Computed values

Crystal; Symmetry; System; Functional; Remark; Result
baddeleyite-type HfO2; -; Cr atom occupying a Hf lattice site (CrHf), total magnetic moment 2 μB for q = 0 and 3 μB for q = -1; r²SCAN; this method missed its lab check; "E(0/1-) - E_VBM 1.15 eV; E_CBM - E(0/1-) 3.44 eV"
t-ZrO2; -; Si interstitial (Si_{i}); DD-RSH-CAM; "a lower state may be missing; the guest may have taken a host atom's site; this method missed its lab check"; "E(4+/0) - E_VBM 5.43 eV; E_CBM - E(4+/0) 1.24 eV"
3C-SiC; -; P interstitial (P_{i}); r²SCAN with HSE06 band edges; a lower state may be missing; "E(2+/1+) - E_VBM 1.34 eV; E_CBM - E(2+/1+) 0.88 eV; E(1+/0) - E_VBM 1.86 eV; E_CBM - E(1+/0) 0.37 eV"
Cu2O; Pn-3m; Bi on Cu's site; r²SCAN with HSE06 band edges; spin-orbit coupling matters here, and is left out; "E(2+/1+) - E_VBM 0.59 eV; E_CBM - E(2+/1+) 1.45 eV; E(1+/0) - E_VBM 1.06 eV; E_CBM - E(1+/0) 0.97 eV; E(0/1-) - E_VBM 1.80 eV; E_CBM - E(0/1-) 0.23 eV"
single Al atom inserted into an amorphous SiCN:H network with 21 at.% H; -; average of the lowest-energy sites of the cells; r²SCAN+rVV10 on r²SCAN geometries; "not checked against measurements; the glass is a bond-switching model; the guest binds to a flaw of the glass in some cells"; E(3+/1+) - E_VBM 0.08 eV
wurtzite GaN; #186; antisite Ga on the N sublattice (GaN), total magnetic moment 3 μB for q = +1 and 2 μB for q = 0; HISS; this method missed its lab check; "E(1+/0) - E_VBM 2.51 eV; E_CBM - E(1+/0) 1.55 eV"
extra Mg atom in ordinary-density amorphous SiO2 built by bond switching; -; average of the lowest-energy sites of the cells; r²SCAN+rVV10 on r²SCAN geometries; "not checked against measurements; the glass is a bond-switching model"; E(2+/0) - E_VBM 3.51 eV
B4C; #8; P atom occupying a C lattice site (PC), site 2a, first coordination shell 6 × B, average site–B distance 1.74 Å; DD-RSH-CAM; this method missed its lab check; "E(1+/1-) - E_VBM 3.08 eV; E_CBM - E(1+/1-) 0.93 eV"